* NbSn3S8, neutral Nb on the Sn site (Nb_{Sn}) (site 1 of 2) in a sheet, 36-atom supercell: r2SCAN density of states within about 0.4 eV of the Fermi level 0.175 states/eV per atom
* monoclinic In5Sn2Bi4 [P2/m], neutral Bi on the Sn site (Bi_{Sn}), 33-atom supercell: AM05 density of states within about 0.4 eV of the Fermi level 0.489 states/eV per atom
* Ac2SiBr2 [P-3m1], sheet, 3 layers: rVV10 cleavage energy 0.28 J/m2
* cubic Ca3InO [Pm-3m]: mBEEF density of states within about 0.4 eV of the Fermi level 0.511 states/eV per atom
* tetragonal Sr5Se4Te [I4/m]: HSE06 calculated smallest direct gap 3.260 eV
* AuCu3Al2 [I41/amd], (001) surface, 11.5 Å film: r2SCAN calculated band gap 0.00 eV
* NaLiMnBr4 [I-4]: r2SCAN bulk modulus 8 GPa
* β-gallium monosulfide [P6_3/mmc], Sb substituting for S (Sb_{S}), 1 of 16 replaced: TM (remark: doubtful: it includes the strain energy of another functional's geometry) substitution energy 2.74 eV
* ilmenite-type zinc tin trioxide, Re substituting for Zn (Re_{Zn}), 1 of 8 replaced: BEEF-vdW (remark: doubtful: differences from other cells or methods may come from unequal k-meshes, smearings or other settings) largest spin moment on one atom 2.308 μB
* orthorhombic RbAgO2 [Cmcm], (100)-oriented surface, 7.0 Å thick layer: HISS electron affinity 2.72 eV
* trigonal titanium disilicide [P3_212], Ga substituting for Ti (Ga_{Ti}), 1 of 9 replaced: r²SCAN+SOC density of states within about 0.4 eV of the Fermi level 0.364 states/eV per atom
* rhombohedral silver aluminum diselenide [R-3m]: r2SCAN formation energy -0.64 eV/atom
* rhombohedral HfSeH2 [R-3m], neutral interstitial Li (Li_{i}), 32-atom cell, chemical potentials of the pure elements: r²SCAN+rVV10 formation energy -1.31 eV
* tetragonal strontium trisulfide [P-42_1m], (100)-oriented surface, 16.6 Å thick layer: r2SCAN surface energy 0.42 J/m2
* tetragonal YSc3Cu4 [P4/mmm], neutral vacancy on the Sc sublattice (V_{Sc}) (site 3 of 3), 32-atom cell, chemical potentials of the pure elements: PBEsol formation energy 2.68 eV
* tetragonal CuNiAl4Ru4 [P4/m]: r2SCAN volume 12.9 Å³/atom
* triclinic SnSi6Ge5 [P1]: mBEEF (remark: doubtful: it includes the strain energy of another functional's geometry) formation energy 0.27 eV/atom
* triclinic Ag4AlGa3Se8 [P1]: PBEsol volume 24.3 Å³/atom
* tetragonal MgInAl [P4/nmm]: r2SCAN lattice constant a 3.094 Å, lattice constant c 13.11 Å
* tetragonal BaYPt2 [P4/mmm], (110)-oriented surface, 5.0 Å thick layer: r2SCAN work function 2.46 eV
* MgCd3SSe3 [Cm], (010) surface, 6.4 Å film: PBEsol surface energy 0.38 J/m2
* rhombohedral Ta4Mo3 [R-3m], neutral Mo on the Ta site (Mo_{Ta}) (site 2 of 2), supercell size: 28 atoms, chemical potential limit: Mo-rich: rMS-RPBEl (remark: doubtful: it includes the strain energy of another functional's geometry) formation energy -0.09 eV
* La6RhZn2 [P-62m], neutral Rh-on-Zn antisite, 27-atom cell: r2SCAN mean outward shift of the defect site's first shell of neighbours -0.056 Å, largest shift of a host atom 0.432 Å
* β-silver gallate, (010)-oriented surface, 7.1 Å thick layer: r²SCAN+rVV10+SOC ionization energy 6.01 eV